Calculated properties

aminated monoclinic HfO₂(001) (bridging NH₂: 3.8 nm⁻², bridging OH: 3.8 nm⁻²), O atom (bonded to H and C; donating an H bond to O) of intact adsorbed acetic acid, adsorption density 0.95 nm⁻²
functional: PBEsol ΔSCF on r2SCAN+rVV10 geometries
remark: its lab check passed, but had no case like this; the surface is metastable, as it has a lower form; at best metastable, as a reacted form is lower; a bond of the surface opens
oxygen 1s ionisation energy referred to the adsorbate-free surface's vacuum level after calibration against a single measured line: 537.27 eV
O 1s BE shift from the substrate signal: 2.46 eV

OH-terminated amorphous Al₂O₃ (7.2 OH nm⁻²), surface O atom (bonded to H and 2 Al; donating an H bond to O; 2.5 Å below the adsorbate-free surface's top heavy atom) beside intact adsorbed TiBr4, adsorption density 0.90 nm⁻²
functional: PBEsol ΔSCF on r2SCAN+rVV10 geometries
remark: its lab check passed, but had no case like this; one small patch, and a learned potential made the glass; the surface is metastable, as it has a lower form; partly dissociated, with a bond stretched by over 18%; a bond of the surface opens
oxygen 1s ionisation energy referred to the adsorbate-free surface's vacuum level after calibration against a single measured line: 537.80 eV
O 1s BE shift from the substrate signal: 1.76 eV

hydroxylated monoclinic ZrO2(001), with 7.5 bridging OH per nm², O atom (in ClMoO2; bonded to Mo) of the adsorbed product of the step O-H* + MoO2Cl2 → O-MoO2Cl* + HCl, coverage 0.93 per nm²
functional: PBEsol ΔSCF on r2SCAN+rVV10 geometries
remark: its lab check passed, but had no case like this; the product may have lower forms
oxygen 1s ionisation energy referred to the adsorbate-free surface's vacuum level after calibration against a single measured line: 535.61 eV
O 1s BE shift from the substrate signal: 0.48 eV

(101) surface of α-cristobalite SiO₂ with a single-silanol density of 4.9 nm⁻², surface O atom (bonded to Si, and to Sn of the adsorbate; 0.4 Å below the adsorbate-free surface's top heavy atom) beside the adsorbed product of the step O-Sn(NMe2)3* → O-SnH(NMe2)2* + MeN=CH2 (earlier: Sn(NMe2)4 binds at O-H and loses NMe2 as HNMe2), adsorption density 0.61 nm⁻²
functional: PBEsol ΔSCF on r2SCAN+rVV10 geometries
remark: its lab check passed, but had no case like this; the product may have lower forms
oxygen 1s ionisation energy referred to the adsorbate-free surface's vacuum level after calibration against a single measured line: 537.13 eV
O 1s BE shift from the substrate signal: -0.81 eV

OH/Si(111) (1 ML, atop), surface O atom (bonded to H and Si; level with the surface's top heavy atom; one of 9 alike)
functional: PBEsol ΔSCF on r2SCAN+rVV10 geometries
remark: an idealized termination
oxygen 1s ionisation energy referred to the vacuum level and calibrated against one measured line: 536.38 eV

bare Ru(0001), O atom (bonded to C, and to Ru of the surface) of intact adsorbed HCOOH, coverage 0.99 per nm²
functional: PBEsol ΔSCF on r2SCAN+rVV10 geometries
remark: at best metastable, as a reacted form is lower
O 1s binding energy (referenced to the Fermi level, calibrated to one measured line): 532.34 eV

hydroxylated (001) surface of anatase TiO₂ with 4.7 terminal OH groups per nm², O atom (in C9H21O3Ti; bonded to C and Ti; accepting an H bond from O; one of 3 alike) of the adsorbed product of the step O-H* + Ti(OiPr)4 → O-Ti(OiPr)3* + iPrOH, adsorption density 0.78 nm⁻²
functional: PBEsol ΔSCF on r2SCAN+rVV10 geometries
remark: its lab check passed, but had no case like this; the real surface's full reconstruction is left out; the product may have lower forms
oxygen 1s ionisation energy referred to the adsorbate-free surface's vacuum level after calibration against a single measured line: 536.33 eV
O 1s BE shift from the substrate signal: 0.64 eV

Mo(110)/a-Al₂O₃/Mo(110) (+6.2 O/nm²), O atom (bonded to 2 Al at 1.86 to 1.91 Å and 2 Mo at 2.10 to 2.37 Å; 1.7 Å into the amorphous Al2O3 from the electrode's outer plane) in a stack
functional: LAK ΔSCF on r2SCAN geometries
remark: atoms' shifts narrowly missed their lab check; one small model of the interface; the stack has a lower, rebuilt form; the oxide's binding energies are probably too high
O 1s binding energy relative to the Fermi level, calibrated to one measured line: 530.66 eV

amorphous HfO₂ sandwiched between TiN(001) electrodes with 5.2 additional O atoms/nm², O atom (bonded to 5 Ti at 2.05 to 2.23 Å; 0.1 Å from the defect's centre; in the electrode's outer plane) at an N vacancy (in the electrode's outer plane) in a stack
functional: LAK ΔSCF on r2SCAN geometries
remark: atoms' shifts narrowly missed their lab check; one small model of the interface; the stack has a lower, rebuilt form; atoms move off their sites; the oxide's binding energies are probably too high
O 1s binding energy relative to the Fermi level, calibrated to one measured line: 530.80 eV